Sc on the Ga site paired with Ca on the Ga site in Ga1 N1 (charge 0, spin 1/2, about C1 symmetry, nucleus: Ca with 4 N at 2.19 to 2.25 Å, part of the defect, 2.25 Å from the atom with the most spin) was studied in r2SCAN on HSE06 geometries (remark: the isotropic part lacks core polarization), where its isotropic ⁴³Ca hyperfine coupling a equals -3.21 MHz and its anisotropic ⁴³Ca hyperfine constant b (A∥ = a + 2b) equals -6.69 MHz.